Simulation summary

Crystal; Symmetry; Case; Method; Mean atomic volume [Å3/atom]
orthorhombic AsNbO4; Pmn2_1; uniaxial strain ε = +2.4% along [001]; MACE-MPA-0+D3(BJ) (machine-learned potential); 15.5